DFT results

| formula | symmetry | case | method | remark | result |
|---|---|---|---|---|---|
| hydroxylated (-111) face of monoclinic-phase HfO2 with singly coordinated OH at 2.3 nm⁻² and bridging OH at 2.3 nm⁻² | - | band of the bend of OH bonded to Hf (one mode per cell) at the reacting site before the step (O)2HfCl2* + H2O → (O)2HfCl(OH)* + HCl (earlier: HfCl4 binds at O-H and loses Cl as HCl, then the grafted group loses Cl as HCl to another O-H), 1.3 nm² supercell | PBEsol | not checked against measurements; rough, from few k-points | in-plane IR intensity per cell (x + y) 130 km/mol |
| gas-phase reaction Ru(C2H5)Cp(CO)2 + Si(OH)(CH3)(OSiH3)2 → Ru(OSi(CH3)(OSiH3)2)Cp(CO)2 + C2H6 | - | second reactant: a molecular model of a silanol beside a methyl; surface modeled: a low-k organosilicate | transition-state theory with Eckart tunneling on PW6B95-D3(BJ)//ωB97X-D3(BJ) | not checked against measurements | log10 of the high-pressure-limit rate constant (cm³ molecule⁻¹ s⁻¹) at 100 °C -48.0; log10 of the high-pressure-limit rate constant (cm³ molecule⁻¹ s⁻¹) at 200 °C -41.5; log10 of the high-pressure-limit rate constant (cm³ molecule⁻¹ s⁻¹) at 300 °C -37.3; log10 of the high-pressure-limit rate constant (cm³ molecule⁻¹ s⁻¹) at 400 °C -34.2 |
| Hf0.5Zr0.5O2 (polar orthorhombic Pca2₁) doped with Y on 6.25% of the cation sublattice and charge-balanced by vacancies on 1.56% of O sites | - | fully relaxed, one Hf15Zr15Y2O63 SQS, uniform shift-across (SA) switching path through Pbcm, O passing through the cation planes | r2SCAN+rVV10 | not checked against measurements | energy barrier to polarisation reversal, ΔEb 146.7 meV per formula unit; energy offset of the reversed-polarization state from the starting state, without dopant migration 3.6 meV per formula unit; half the switched polarization along c 66.4 μC cm⁻² |
| a-Ga2O3 | - | O atom (neighbours Ga at 1.87 Å (which has 4 O), Ga at 1.90 Å (4 O), Ga at 2.13 Å (4 O); 2.45 Å from the defect) at an O vacancy (charge +1; the missing O was bonded to 3 Ga; nearest metals Ga at 1.8 Å, Ga at 1.9 Å, Ga at 2.6 Å, Ga at 3.1 Å and Ga at 3.5 Å) | HSE06 on r2SCAN geometries | not checked against measurements; a learned potential made the glass; this form is never the stable one in HSE06 | isotropic hyperfine interaction constant of the ¹⁷O nucleus -110 MHz; ¹⁷O HFC tensor principal value of least magnitude -101 MHz; intermediate-magnitude principal value of the ¹⁷O hyperfine tensor -101 MHz; ¹⁷O HFC tensor principal value of greatest magnitude -129 MHz |
| (110) face of rutile TiO2 without adsorbates | - | etch step CF4(g) → CF3 (on 1 O and 1 Ti) + F (on 1 Ti) (CF4 breaking its C-F bond), surface unit cell of 1.15 nm² | r2SCAN+rVV10 | sensitive to the slab's thickness | ZPE(TS) − ZPE(adsorbed state) -0.04 eV; ZPVE correction to the saddle-point energy relative to isolated reactants -0.02 eV; zero-point correction to the adsorption energy before reaction 0.02 eV; zero-point contribution to the reaction energy, referenced to the separated reactants and taken to the product 0.01 eV |
| w-aluminum nitride | - | carbon in an interstitial position, charge 0, spin 1, about Cs symmetry, nucleus: N with 4 Al at 1.88 to 1.92 Å, 2.9 Å from the atom with the most spin | DD-PBE0 on HSE06 geometries | the ground state is unsure | isotropic hyperfine parameter A_iso of ¹⁴N 7.74 MHz; ¹⁴N dipolar HFCC A_dip (A∥ = A_iso + 2A_dip) 1.14 MHz; ¹⁴N quadrupole coupling constant e²qQ/h 0.15 MHz; Voronoi spin population of the atom 0.046 electrons |
| clean Mo(110) surface | - | S atom (bonded to 3 O and C) of intact adsorbed MeSO3H, θ = 0.89 nm⁻² | RPBE ΔSCF on r2SCAN+rVV10 geometries | not checked against measurements; at best metastable, as a reacted form is lower | core-level S 2p3/2 binding-energy shift (relative to S bonded to 3 O and C in gaseous MeSO3H, after adding the adsorbate-free surface's work function) -0.89 eV |
| O-loss channel forming NbOF⁻ in DEA to gaseous NbO2F | - | - | CCSD(T)//ωB97X-D3(BJ) | not checked against measurements; some of this molecule's thresholds have a large triples correction; a ground state's spin is unsure | reaction threshold energy from thermochemistry at 0 K 5.45 eV |
| amorphous InGaZnO4 of low density (4.75 g/cm³) | - | O atom (bonded to 2 In and 1 Ga; to 3 In and 1 Ga without the defect; 2.60 Å from the defect) at an O vacancy (charge +2; the missing O was bonded to 1 In, 1 Ga and 1 Zn; nearest metals Ga at 2.1 Å, In at 2.5 Å, Zn at 2.5 Å, In at 3.3 Å and Ga at 3.4 Å) | r²SCAN | such values missed their lab check; a learned potential made the glass | ¹⁷O NMR quadrupolar coupling parameter C_Q 5.54 MHz; electric-field-gradient (EFG) asymmetry η 0.73 |
| bare (001) face of TiSi2 in the C54 structure (Strukturbericht notation) | - | reaction SiMe2(NMe2)2 → C6H17N2Si* + H* (by C-H scission; SiMe2(NMe2)2 = bis(dimethylamino)dimethylsilane), 1.57 nm² surface unit cell | r2SCAN+rVV10 | this method missed its lab check on barriers; the slab has a lower form | surface reaction barrier starting from the adsorbed state 0.91 eV; ΔE‡ relative to the separated reactants -0.37 eV |
| the gas-phase dissociation CFClBr⁻ → CClBr + F⁻ | - | - | ωB97M-V//ωB97X-D3(BJ) | not checked against measurements | ΔE_diss(0 K) 3.07 eV |
| Si0.5Ge0.5(100)-2×1 capped with one H per dimer atom | - | etch step (*Si)2(*SiH)GeF + HF(g) + H2O(g) → (*Si)(*SiH)GeF2 + *SiH + H2O(g) (HF breaking the Ge-Si back bond, with H2O as the proton's relay), initial bond lengths at one Ge site: Ge–F 1.76 Å, Ge–Si 2.40, 2.41, 2.45 Å, cell area 1.22 nm² | ωB97M-V//r2SCAN+rVV10 | r2SCAN+rVV10 missed its lab check on barriers; one random arrangement of the alloy; other bonds change too | E(TS) − E(adsorbed state) 2.09 eV; saddle-point energy relative to the separated reactants 1.09 eV; activation energy of the reverse reaction, measured from the adsorbed products 1.59 eV |
| the reaction HfNCl2* + H* → HfNCl* + HCl* on Hf/N-terminated HfN(100) | - | - | r2SCAN+rVV10//rev-vdW-DF2 | the same calculation in rev-vdW-DF2 missed its lab check; the program warned about an electronic state; freeing the products takes more than this barrier; a much lower path may exist; only an estimate, as no saddle converged; a reactant or product has no intact minimum | activation barrier with respect to the separately adsorbed reactants 3.28 eV |
| Mo3Al | Pm-3n | Al on Mo's site | PBEsol + dilute-defect thermodynamics with r2SCAN vibrations | not checked against measurements | log10 of the equilibrium defect concentration per lattice site at 400 °C in the stoichiometric crystal -9.2; lg cd at thermal equilibrium, 400 °C, +0.2 at.% Al off stoichiometry, cd per lattice site -2.7; lg cd at thermal equilibrium, 400 °C, +0.2 at.% Mo off stoichiometry, cd per lattice site -15.8 |
| dried a-SiO2 substrate with strained Si exposed at the surface and free OH at 1.4 groups/nm² | - | reaction Mo(CO)6 → Mo(CO)5* + CO, 1.45 nm² surface unit cell | optB88-vdW//r2SCAN+rVV10 | r2SCAN+rVV10 missed its lab check on barriers; one patch of a glass that a learned potential made; the slab has a lower form | surface reaction barrier starting from the adsorbed state 1.24 eV; ΔE‡ relative to the separated reactants 0.41 eV |
| reaction Ru(C6H6)(chd)(g) + 5 CH3CH2OH(g) → Ru(s) + 5 CH3CHO(g) + 6 C2H4(g) | - | chd: 1,3-cyclohexadiene | ωB97M(2) with measured sublimation enthalpies | the same calculation in ωB97M-V missed its lab check | enthalpy change of the reaction at 298 K 4.81 eV |
| TaN | P-6m2 | WC-type structure, in compression along [0001], other stresses relaxed | r²SCAN | past the first instability in r2SCAN | dilatation ΔV/V0 at an applied compressive strain of 22% -12.0 %; dilatation ΔV/V0 at an applied compressive strain of 24% -12.5 %; dilatation ΔV/V0 at an applied compressive strain of 25% -11.5 %; dilatation ΔV/V0 at an applied compressive strain of 25.5% -10.7 %; dilatation ΔV/V0 at an applied compressive strain of 26% -8.8 % |
| AlCl3 on (111)-oriented diamond with a single hydrogen atom bonded to every surface carbon | - | molecular adsorption, coverage 1.14 nm⁻² | r2SCAN+rVV10 | - | shortest nonbonded Al···H distance between adsorbate Al and surface H 2.36 Å; largest Al-Cl bond length change, adsorbed minus free molecule 0.013 Å |
| bare RuAl(110) surface | - | Cl atom (bonded to 2 Al and 2 Ru of the surface) of reacted PCl3 (split into P (on Al and Ru) and 3 × Cl (on Al and Ru)), θ = 1.00 nm⁻² | RPBE ΔSCF on r2SCAN+rVV10 geometries | not checked against measurements; other products may be lower | chemical shift of the chlorine 2p3/2 binding energy relative to chlorine bonded to phosphorus in PCl3 vapour, corrected by adding the work function of the adsorbate-free surface -2.75 eV |
| dissociation of adsorbed CH3CHCHC into adsorbed CH2CHCHC and H on the N/Ti-terminated TiN(100) surface | - | - | rev-vdW-DF2 | this method missed its lab check | energy barrier for the surface reaction from the adsorbed initial state 1.14 eV |
| HfO2 on the Ga-terminated GaAs(001) surface | - | O atom (bonded to 2 Ga at 1.85 to 1.86 Å and 1 Hf at 2.12 Å; 0.1 Å into the GaAs from the interface) in a stack | HSE06 ΔSCF | atoms' shifts narrowly missed their lab check; one small model of the interface; includes this model's interface dipole | ΔEB(O 1s) referenced to the average line position inside the a-HfO2 layer -0.17 eV |
| reactant complex of the gas-phase reaction HfCp2Cl2 + SiH(OSiH3)3 → HfHCp2Cl + SiCl(OSiH3)3 | - | singlet; second reactant: a molecular model of a hydride; surface modeled: silica | ωB97M-V//ωB97X-D3(BJ) | not checked against measurements | relative enthalpy at 298 K (vs. separated reactants) -29.8 kJ/mol |
| gas-phase dissociative ionization e⁻ + BH2(SMe) → BH2 + SMe⁺ + 2 e⁻ | - | - | PBE0-D3(BJ)//ωB97X-D3(BJ) | not checked against measurements | reaction threshold energy from thermochemistry at 0 K 13.83 eV |
| non-crystalline Al2O3 with 7.2 surface OH groups per square nanometer | - | reaction O-H* + MoO2Cl2 → O-MoO2Cl* + HCl at a full inhibitor layer of (diethylamino)trimethylsilane (bound by SiMe3(NEt2) + H* → SiC3H9* + C4H11N; 2.7 per nm²), 10 Pa gas pressure, 1.11 nm² cell | transition-state theory on optB88-vdW//r2SCAN+rVV10 | not checked against measurements; one patch of a glass that a learned potential made; the slab has a lower form; with estimated vibrations | Arrhenius activation energy of the reaction from the adsorbed state at 400 °C 0.74 eV; log10(k/s⁻¹) from the adsorbed state at 400 °C 7.7; log10 of the rate constant of the reverse reaction in s⁻¹ at 400 °C 8.6; log10 of the reactive sticking probability at 400 °C -5.9 |
| fcc-Ir(111) + 1 F adatom/cell | - | surface area per cell: 102 Å² | LAK + Boltzmann transport | the same calculation in r2SCAN missed its lab check | diffusivity of surface scattering, 1 - p (0 if perfectly specular) 0.578; thickness-normalised excess resistivity Δρ·d for one surface of a thick film 3.42 μΩ cm nm; effective diffuse-scattering area per defect 10.2 Å²; rise in ρd above the clean-surface value, normalised to one defect per nm² 0.61 μΩ cm nm |
| polar orthorhombic HfO2 (space group 29) with a cation-site Ce fraction of 3.12% | - | 0 GPa, one Hf31CeO64 quasirandom supercell, spatially uniform +P to −P switching, tetragonal pathway | r2SCAN+rVV10 | - | average volume per cation in the transition-state structure 33.36 Å³; theoretical bandgap (at the transition state) 2.70 eV |
| amorphous Ta2O5 with 4.7 OH per nm² | - | reaction [C4H9S]* + Hf(NMe2)4 → NMe2* + [C4H9S]Hf(NMe2)3 (Hf(NMe2)4 = tetrakis(dimethylamido)hafnium) at a full inhibitor layer of butanethiol (bound by BuSH + OH* → C4H9S* + H2O; 3.1 per nm²), less one molecule per cell,, 1.27 nm² cell | optB88-vdW//r2SCAN+rVV10 | not checked against measurements; one patch of a glass that a learned potential made; the slab has a lower form | adsorbed-product state energy with respect to the isolated reactants -1.72 eV; overall reaction energy, separated reactants to separated products -0.21 eV |
| bare Rh(111) | - | surface Rh atom (bonded to 9 Rh, and to N and Si of the adsorbate; 0.1 Å above the adsorbate-free surface's top heavy atom) beside reacted SiH(NMe2)3 (split into C6H18N3Si (on Rh) and H (on Rh)), coverage 1.01 per nm² | RPBE ΔSCF on r2SCAN+rVV10 geometries | its lab check passed, but had no case like this; other products may be lower | Fermi-referenced Rh 3d5/2 XPS binding energy calibrated to a single measured peak 307.18 eV; Rh 3d5/2 BE shift from the substrate signal -0.04 eV |
| gas-phase dissociative ionization e⁻ + BF3(OMe2) → BF3⁺ + Me2O + 2 e⁻ | - | - | ωB97M-V//ωB97X-D3(BJ) | not checked against measurements; unsure, as CCSD(T) disagrees | reaction threshold energy from thermochemistry at 0 K 15.82 eV |
| reaction Cu(dmap)* + O* → Cu(CH3N(CH3)CH2C(CH3)O)* + OH* on Cu(111) | - | dmap: 1-dimethylamino-2-propoxide | rev-vdW-DF2 | - | d(C–H) at the transition state for the bond being cleaved 1.42 Å; r(H···O) of the newly forming bond in the transition structure 1.19 Å; imaginary frequency of the transition state (magnitude, rigid slab) 1313 cm^-1; net Bader charge on the adsorbate in the activated complex -0.95 e; E_ZPE(TS) − E_ZPE(IS) -0.19 eV |
| zinc-blende GaP | F-43m | interstitial Ga, charge 0, spin 1/2, about Cs symmetry, nucleus: P with 5 Ga at 2.37 to 2.62 Å, 2.43 Å from the atom with the most spin, mean of 2 alike | HSE06 | this charge is never the stable one; the state is in doubt | Voronoi spin population of the atom 0.038 electrons; s-projected spin magnetization within the atom's PAW sphere 0.008 electrons; l = 1 component of the spin population in the atom's PAW sphere 0.011 electrons; integrated d spin density inside the atomic PAW sphere 0.003 electrons |
| bare Cu(111) vs. methylated amorphous SiO2 standing in for SiOCH, σ(Si-CH3) = 2.8 nm⁻², σ(OH) = 1.4 nm⁻² | - | initial uptake of bis(cyclopentadienyl)cobalt after the inhibitor (dimethylamino)trimethylsilane (100 Pa; a layer with a one-molecule gap in each cell wherever it stays, which leaves SiOCH with none), precursor gas at 10 Pa | transition-state theory on rev-vdW-DF2//r2SCAN+rVV10 (no better than guessing on published processes) | this method missed its lab check on sticking probabilities; first steps on ideal surfaces, not a film's selectivity; one patch of a glass that a learned potential made; the slab may have a lower form; this approach missed its lab check on selectivity; uptake on Cu(111) may be too high | log10 of the Cu(111)/SiOCH uptake rate ratio at 150 °C 10.5; log10 of the Cu(111)/SiOCH uptake rate ratio at 250 °C 7.4; log10 of the Cu(111)/SiOCH uptake rate ratio at 350 °C 5.4 |